Calculated properties

Q: What does HISS give for an O vacancy in amorphous In-Ga-Zn oxide (In:Ga:Zn = 2:1:1) (32 sampled sites that can trap electrons, Fermi level at the conduction band minimum) (remark: a learned potential made the glass; not checked against measurements)?
A: The share of sites whose stable charge is 0 is 50 % and the share of sites whose stable charge is +2 is 50 %.

Task: estimate the r²SCAN with semicore states result for an O atom (bonded to 1 Ga and 3 Zn at 1.88 to 2.01 Å) in amorphous oxide of Ga and Zn in the atomic ratio 1:5 (quenched structure 3, no defects) (remark: such values missed their lab check; a learned potential made the glass).
Answer: quadrupole coupling C_Q of ¹⁷O 1.49 MHz

Q: What does ωB97M-V/SMD//B3LYP-D4 with 12 explicit outer waters plus a DLPNO-CCSD(T) correction found without them give for the displacement of 2 H2O from aqueous [Co(C2H8N2)(H2O)4]³⁺ by one C2H8N2 to form [Co(C2H8N2)2(H2O)2]³⁺ (ligand, in any protonation state: ethylenediamine) (remark: the same calculation in ωB97M-V/SMD missed its lab check; the method's mean absolute error on like measurements is 2.3 log units; a structure keeps a stray imaginary mode)?
A: The log10 of the binding constant at 25 °C is 21.0.

Task: estimate the rev-vdW-DF2 result for an ordered monolayer of the carboxylic acid C5H10O2 (R-COOH → RCOO* + H*, R = butyl, H* on a surface anion) on pristine RuO2(110) (remark: this kind of calculation missed its lab check; r2SCAN+rVV10's magnetism here may be an artefact; at one density or more, not every molecule is bonded to the surface; at one density or more, protons moved, so the layer isn't quite the equation's product; at one density or more, without spin, though the layer may be magnetic).
Answer: packing density with the lowest energy per molecule (out of 2.55, 3.4 and 5.1) 2.55 molecules/nm²

Q: What does r²SCAN on HSE06 geometries give for S on C's site next to interstitial N in 4H-SiC (P63mc) (4H polytype, charge 0, spin 1/2, on the hexagonal site of C, about C1 symmetry, nucleus: C with 4 Si at 1.88 to 1.89 Å, 3.58 Å from the atom with the most spin) (remark: this charge is never the stable one)?
A: The net spin on the atom (in its Voronoi cell) is 0.005 electrons.

Q: What does PBEsol ΔSCF on HSE06 geometries give for a Si atom (bonded to 2 O at 1.64 to 1.66 Å, 1 C at 1.97 Å and 1 Si at 2.48 Å; 1.4 Å from the defect's centre; 1.6 Å into the amorphous SiO2 from the interface) at an O vacancy (charge 0; 2.6 Å into the amorphous SiO2 from the interface) in a stack of SiO2 on 4H-SiC(1-100) (remark: atoms' shifts narrowly missed their lab check; one small model of the interface; the frozen core made Si's shifts 12% too large in test molecules; includes this model's interface dipole)?
A: The core-level Si 2p binding-energy shift (relative to the mean line inside the 4H-SiC without the defect) is 1.25 eV, the initial-state part of the Si 2p shift (relative to the mean line inside the 4H-SiC without the defect) is 0.74 eV and the final-state (screening) part of the Si 2p shift (relative to the mean line inside the 4H-SiC without the defect) is 0.51 eV.

Q: What does DD-PBE0 on HSE06 geometries give for a cobalt-on-titanium substitution in anatase (titanium(IV) oxide) (charge state +2, total spin 3/2, approximate point group C1) (remark: a lower, rearranged state exists)?
A: The net spin on all the Co atoms is 1.02 electrons, the net spin on all the O atoms is 2.04 electrons and the net spin on all the Ti atoms is -0.06 electrons.

Task: estimate the DD-PBE0 on HSE06 geometries result for a nickel-on-zirconium substitution in monoclinic zirconium(IV) oxide (charge -2, spin 1, about C1 symmetry, nucleus: Ni with 5 O at 1.98 to 2.27 Å, part of the defect and with the most spin) (remark: transition-metal guests' couplings missed their lab check; the orbital term is left out, and may be large).
Answer: axial ⁶¹Ni hyperfine coupling b (A∥ = a + 2b) 4.28 MHz